DFT results

According to r2SCAN meta-GGA, the (101) surface of Hf2MnB2 in P4/mbm (7.3 Å film) has a workfunction of 3.61 eV.

At the HSE06+D3(BJ) level, a neutral vacancy on the tellurium sublattice (site 5 of 5) in S1 Sb6 Te8 in #8 (30-atom cell, μi = μi(pure element)) (remark: doubtful: it includes the strain energy of another functional's geometry) shows an E_f of 1.86 eV.

At the PET-MAD-S 1.6 (machine-learned potential) level, a carbon dopant on a nitrogen site (next to 2 Hf and 4 Sc) in Hf3 N8 Sc5 in #166 (site fraction 1/16) shows a substitution energy E_sub of 2.27 eV.

At the vdW-DF3-opt2 level, the (10-10) Al3 Ca2 Pd1 surface in #194 (d_slab = 9.7 Å) shows an electronic DOS in a window of about ±0.2 eV centered on the Fermi energy of 0.534 states/eV per atom.

According to HSE06 hybrid DFT, In2 S2 Se1 in #15 has a computed widest DOS gap near the Fermi level EF of 0.884 eV and a computed energy gap between occupied and unoccupied states of 0.884 eV.

At the DFT-LDA level, Hg1 Se2 Te1 in #12 (remark: doubtful: the gap is so narrow that the bands may be inverted) shows a harmonic mean of the directional hole effective masses of 0.431 mₑ.

According to PET-OMat-S (machine-learned potential), the (100) surface of SnGeSSe in Pmmn (6.0 Å film) has a surface energy per unit area of 0.47 J m⁻².

At the DFT (PBEsol) level, Mn substituting for V in VRh3 in Pm-3m (1 in 8) shows an electronic DOS in a window of about ±0.4 eV centered on the Fermi energy of 0.793 states/eV per atom, a spin polarization near EF of 10.92 %, a net spin magnetisation per cell of 3.111 μ_B and a max. atomic spin moment ms of 3.220 μ_B.

According to r2SCAN+D3(BJ)-ATM+SOC, the (111) In2 Mg6 N1 surface in #225 (d_slab = 10.2 Å) has a surface energy per unit area of 0.78 J m⁻².

At the LDA (VWN) level, a rhenium dopant on a silicon site in CsCl-type ruthenium monosilicide (site fraction 1/16) shows an electronic DOS in a window of about ±0.4 eV centered on the Fermi energy of 0.315 states/eV per atom, a spin polarization near EF of 11.13 %, a net spin magnetisation per cell of 2.022 μ_B and a max. atomic spin moment ms of 1.200 μ_B.

At the r2SCAN meta-GGA level, a silicon dopant on an arsenic site (site 1 of 3) in As4 Co3 La2 Rh1 in #21 (site fraction 1/12) shows a lattice parameter a of 5.970 Å, a b-axis lattice constant of 5.989 Å, a length of lattice vector c of 9.537 Å, an average bond length at the dopant site (4 nearest neighbors) of 2.341 Å and a per-atom volume change ΔV/V0 of -0.568 %.

At the SOGGA level, Mo substituting for Sn in IrSn in P-3m1 (1 in 18) (remark: doubtful: it includes the strain energy of another functional's geometry) shows a substitution energy E_sub of 1.47 eV.

At the optB86b-vdW level, a sheet of P2WO8 in P-3m1 (2 layers) shows an ionization potential (IP) of 9.86 eV.

According to HSE12s, As2 Nb5 P4 Ta1 in #8 has an electronic DOS in a window of about ±0.4 eV centered on the Fermi energy of 0.160 states/eV per atom.

According to PET-OMat-S (machine-learned potential), Na substituting for Sr in Sr2Pt3Sn in R-3m (1 in 8) has a substitution energy E_sub of 0.88 eV.

According to r2SCAN meta-GGA, the (110) germanium dioxide surface in #12 (d_slab = 11.3 Å) has an ionization potential (IP) of 7.45 eV.

At the r2SCAN meta-GGA level, the (10-10) surface of LuCuAl in P-62m (6.0 Å film) shows a computed band gap of 0.00 eV.

At the BEEF-vdW level, Zn3Se2Te in P63mc shows an incompressibility of 48 GPa.

According to optPBE-vdW, a silver dopant on a ruthenium site in Ga3 Ru1 Tb1 in #221 (site fraction 1/6) has an electronic DOS in a window of about ±0.4 eV centered on the Fermi energy of 1.050 states/eV per atom, a spin polarization near EF of -62.74 % and a max. atomic spin moment ms of 5.693 μ_B.

At the PET-OMat-S+D3(BJ) (machine-learned potential) level, an antimony dopant on a selenium site (site 3 of 7) in S1 Se7 Sn3 Ti1 in #6 (site fraction 1/14) (remark: doubtful: a label or description may not fit the structure that was computed) shows a substitution energy E_sub of 0.94 eV.

At the r2SCAN meta-GGA level, an aluminum dopant on a lead site in Mg1 Pb1 S2 in #166 (site fraction 1/16) shows a lattice parameter a of 3.899 Å, a length of lattice vector c of 19.87 Å, an average bond length at the dopant site (6 nearest neighbors) of 2.529 Å and a per-atom volume change ΔV/V0 of -1.087 %.

At the DFT (PBEsol) level, a cadmium dopant on a gallium site (site 1 of 3) in Cu1 Ga8 Mg2 in #65 (site fraction 1/24) shows a substitution energy E_sub of 0.14 eV.

According to HSE06 hybrid DFT, the (11-20) Au1 Ga1 surface in #194 (d_slab = 9.6 Å) has a computed band gap of 0.00 eV. As measured, bulk Au1 Ga1 (B31) has a band gap of 0 eV (a metal, no gap).

According to r2SCAN meta-GGA, ZnNbF6 in R-3 has a lattice parameter a of 5.120 Å and a length of lattice vector c of 14.16 Å.